Calculated properties

GeSi₇Sn₂ in Imm2, orthorhombic by DFT (r2SCAN) (remark: doubtful: the gap is so narrow that the bands may be inverted) => effective mass of electrons 0.30 mₑ
As₃KMg₄ in R3̄m, rhombohedral by DFT (PBEsol) (remark: without LO-TO splitting) => top zone-centre optical mode 344 cm-1
CrCu₂S₄ in P4̄2m, tetragonal by rVV10 => modulus of rigidity (Hill average) 15.88 GPa, aggregate Young's modulus Y (VRH) 40.86 GPa, C11 106.5 GPa, C12 17.44 GPa, C13 10.23 GPa
GeHf₂O₈Si in I4̄m2, tetragonal by hybrid DFT (HSE06) => calculated energy band gap 6.97 eV
AuCl₂K in R3̄m, rhombohedral by PET-OMat-S (machine-learned potential) => C11 10.28 GPa, C12 7.71 GPa, C13 9.07 GPa, C33 23.73 GPa, C44 -0.91 GPa
IrSbTe in Pmn21 by MACE-MPA-0 (machine-learned potential) => atomic volume 23.5 Å^3/atom
CaMg₂O₈P₂ in P3̄, trigonal by optB88-vdW => atomic volume 13.5 Å^3/atom
AlCuSc₄Te₈ in P4̄2m, tetragonal, in the unit cell of CuIn₄AlTe₈ by DFT (r2SCAN) (remark: without LO-TO splitting) => top zone-centre optical mode 308 cm-1
TaW2MoSi8 in Cmmm by optB86b-vdW => near-Fermi-level density of states (DOS, window half-width ≈ 0.4 eV) 0.213 states/eV per atom
O₈P₂PbZr in P3̄m1, trigonal by r²SCANh+SOC => calculated energy band gap 5.01 eV
Cd₂Hg₂S₅Zn in R3m, rhombohedral by DFT (PBEsol) => calculated energy band gap 0.18 eV
Cd₂MgS₂Te in P3m1, trigonal, +4.5% equibiaxial strain in (0001), other strain components zero by DFT (r2SCAN) (remark: without LO-TO splitting) => top zone-centre optical mode 284 cm-1
HfRu₂Sc₂ in P3̄m1, trigonal by hybrid DFT (HSE06) (remark: without LO-TO splitting) => top zone-centre optical mode 229 cm-1
Al₄As₅Ga in R3m, rhombohedral by DFT (PBEsol) (remark: doubtful) => average high-frequency dielectric constant 10.28, orientation-averaged phonon thermal conductivity at 300 K 37.70 W m⁻¹ K⁻¹, κ_lat ⊥ c at 300 K 42.69 W m⁻¹ K⁻¹, lattice contribution to the c-axis thermal conductivity at 300 K 27.73 W m⁻¹ K⁻¹, directionally averaged lattice thermal conductivity at 300 K without isotope scattering 37.92 W m⁻¹ K⁻¹, orientationally averaged refractive index in the long-wavelength limit 3.206
orthorhombic beryllium silicon nitride by G0W0+BSE => real part of the complex refractive index at 589 nm with excitonic effects 2.116
CdMg₂Ti in P4/mmm, tetragonal by DFT (r2SCAN) (remark: not the ground state) => total magnetic moment per atom 0.47 μB/atom